Simulation summary

According to G₀W₀@HSE06 with spin-orbit coupling, Sn3Sb2Te6 [R-3m] (start: HSE06) has a G₀W₀ margin of the topological class of 0.51 eV, an E_inv (G0W0, negative for inverted bands) of -0.51 eV and a lasting inversion energy E_inv at the G_0W_0 level of -0.51 eV.
According to G₀W₀@HSE06 with spin-orbit coupling, trigonal Hg₂Se [P-3m1] (start: HSE06) has a G₀W₀ margin of the topological class of 0.05 eV.
At the G₀W₀@HSE06 with spin-orbit coupling level, rhombohedral Sn₂CaAs₂ [R-3m] (start: HSE06) shows a G₀W₀ margin of the topological class of 0.04 eV, an E_inv (G0W0, negative for inverted bands) of 0.04 eV and a lasting inversion energy E_inv at the G_0W_0 level of 0.04 eV.
At the G₀W₀@HSE06 with spin-orbit coupling level, hexagonal AuCaAs [P6₃/mmc] (start: HSE06) shows a G₀W₀ margin of the topological class of 0.87 eV.
According to G₀W₀@HSE06 with spin-orbit coupling, rhombohedral Bi₂Sb₂Po₂Te [R-3m] (start: HSE06) has a G₀W₀ margin of the topological class of 0.47 eV, an E_inv (G0W0, negative for inverted bands) of -1.16 eV and a lasting inversion energy E_inv at the G_0W_0 level of -0.47 eV.
At the G₀W₀@HSE06 with spin-orbit coupling level, hexagonal SnHgSr [P6₃mc] (start: HSE06) shows a G₀W₀ margin of the topological class of 1.18 eV, an E_inv (G0W0, negative for inverted bands) of -1.18 eV and a lasting inversion energy E_inv at the G_0W_0 level of -1.18 eV.
According to G₀W₀@HSE06 with spin-orbit coupling, trigonal Sn₂InTe [P-3m1] (start: HSE06) has a G₀W₀ margin of the topological class of 0.02 eV and an E_inv (G0W0, negative for inverted bands) of -0.02 eV.
At the G₀W₀@HSE06 with spin-orbit coupling level, BaGe2 [P-3m1] (start: HSE06) shows a G₀W₀ margin of the topological class of 0.40 eV, an E_inv (G0W0, negative for inverted bands) of -2.05 eV and a lasting inversion energy E_inv at the G_0W_0 level of -0.40 eV.
At the G₀W₀@HSE06 with spin-orbit coupling level, HgIn2GeAs4 [I-42m] (start: HSE06) shows a G₀W₀ margin of the topological class of 0.13 eV and an E_inv (G0W0, negative for inverted bands) of -0.18 eV.
At the G0W0's levels and their symmetry (from r²SCAN, with HSE06's spin-orbit coupling) level, zinc-blende HgSe (start: r²SCAN) shows a G₀W₀ margin of the topological class of 0.33 eV and an E_inv (G0W0, negative for inverted bands) of -0.52 eV.
At the G₀W₀@HSE06 with spin-orbit coupling level, hexagonal BiGaCdSe [P-6m2] (start: HSE06) shows a G₀W₀ margin of the topological class of 0.04 eV.
At the G₀W₀@HSE06 with spin-orbit coupling level, AgGe4As3 [P-43m] (start: HSE06) shows a G₀W₀ margin of the topological class of 0.14 eV, an E_inv (G0W0, negative for inverted bands) of -0.84 eV and a lasting inversion energy E_inv at the G_0W_0 level of -0.14 eV.
At the G₀W₀@HSE06 with spin-orbit coupling level, orthorhombic BiGa [Pnnm] (start: HSE06) shows a G₀W₀ margin of the topological class of 0.41 eV, an E_inv (G0W0, negative for inverted bands) of -0.41 eV and a lasting inversion energy E_inv at the G_0W_0 level of -0.41 eV.
At the G₀W₀@HSE06 with spin-orbit coupling level, Pb3YBiSe3 [Pm-3m] (start: HSE06) shows a G₀W₀ margin of the topological class of 0.83 eV.
At the G₀W₀@HSE06 with spin-orbit coupling level, orthorhombic BiAgSr [Pnma] (start: HSE06) shows a G₀W₀ margin of the topological class of 0.57 eV, an E_inv (G0W0, negative for inverted bands) of -0.57 eV and a lasting inversion energy E_inv at the G_0W_0 level of -0.57 eV.
According to G₀W₀@HSE06 with spin-orbit coupling, trigonal Bi₂Sb [P-3m1] (start: HSE06) has a G₀W₀ margin of the topological class of 0.06 eV, an E_inv (G0W0, negative for inverted bands) of -1.82 eV and a lasting inversion energy E_inv at the G_0W_0 level of -0.06 eV.
At the G₀W₀@HSE06 with spin-orbit coupling level, trigonal SnZnCdSb₂Te [P3m1] (start: HSE06) shows a G₀W₀ margin of the topological class of 0.12 eV, an E_inv (G0W0, negative for inverted bands) of -0.12 eV and a lasting inversion energy E_inv at the G_0W_0 level of -0.12 eV.
According to G₀W₀@HSE06 with spin-orbit coupling, Ga8BiAs6N [F-43m] (start: HSE06) has a G₀W₀ margin of the topological class of 1.08 eV, an E_inv (G0W0, negative for inverted bands) of -1.71 eV and a lasting inversion energy E_inv at the G_0W_0 level of -1.08 eV.
At the G₀W₀@HSE06 with spin-orbit coupling level, rhombohedral Bi₂InCdBa [R-3m] (start: HSE06) shows a G₀W₀ margin of the topological class of 0.41 eV, an E_inv (G0W0, negative for inverted bands) of -0.63 eV and a lasting inversion energy E_inv at the G_0W_0 level of -0.41 eV.
According to G₀W₀@HSE06 with spin-orbit coupling, tetragonal CdAg₂GeTe₄ [I-42m] (start: HSE06) has a G₀W₀ margin of the topological class of 0.59 eV and an E_inv (G0W0, negative for inverted bands) of 0.59 eV.
At the G₀W₀@HSE06 with spin-orbit coupling level, orthorhombic SnPbCa₂Sr₄O₂ [Cmmm] (start: HSE06) shows a G₀W₀ margin of the topological class of 0.27 eV, an E_inv (G0W0, negative for inverted bands) of -0.27 eV and a lasting inversion energy E_inv at the G_0W_0 level of -0.27 eV.
At the G₀W₀@HSE06 with spin-orbit coupling level, GaGe14Sb [F-43m] (start: HSE06) shows a G₀W₀ margin of the topological class of 0.24 eV, an E_inv (G0W0, negative for inverted bands) of 0.24 eV and a lasting inversion energy E_inv at the G_0W_0 level of 0.24 eV.
At the G₀W₀@HSE06 with spin-orbit coupling level, trigonal Bi₂GeSb₂Te₄ [P-3m1] (start: HSE06) shows a G₀W₀ margin of the topological class of 0.26 eV, an E_inv (G0W0, negative for inverted bands) of -0.38 eV and a lasting inversion energy E_inv at the G_0W_0 level of -0.26 eV.
At the G₀W₀@HSE06 with spin-orbit coupling level, orthorhombic BiInHgTe [Cmmm] (start: HSE06) shows a G₀W₀ margin of the topological class of 0.17 eV, an E_inv (G0W0, negative for inverted bands) of -0.17 eV and a lasting inversion energy E_inv at the G_0W_0 level of -0.17 eV.